Simulation summary

Task: estimate the r2SCAN, against HSE06's band edges result for Ga at an interstitial site in BT4 (#59).
Answer: defect's deepest level, from the nearer band edge 0.63 eV

Q: What does the study of adsorption in BEEF-vdW (on RPBE's structures) give for the Cu12Ga3Ge(114) surface (#123)?
A: The spread of the adsorption energy of COOH over BEEF-vdW's ensemble is 0.20 eV, the spread of the adsorption energy of COOH less that of HCOO over BEEF-vdW's ensemble is 0.13 eV and the spread of the adsorption energy of HCOO over BEEF-vdW's ensemble is 0.26 eV.

Task: estimate the r2SCAN meta-GGA result for CaHf4N6 (#12).
Answer: formation energy -1.83 eV/atom

Task: estimate the r2SCAN0 result for Hf7Sn8NbF48 (#139) (remark: the magnetic order is undecided).
Answer: largest atomic moment 0.46 μB and magnetisation 0.01 T